Simulation summary

With r²SCAN, we obtain for V_Si near the polar-face nitrided SiO2–4H-SiC interface (3.8 Å into the 4H-SiC from interface 2, the C face, (000-1), of 4H-SiC against nitrided SiO2, at a site bonded to 4 C) (remark: one site in one model; a metastable level in HSE06; the defect moves or rebonds away from this site; its rebonding leaves an atom further out short of a bond; the same calculation in HSE06 missed its lab check) a transition level above valence band of 4H-SiC (+1/0) of 1.77 eV.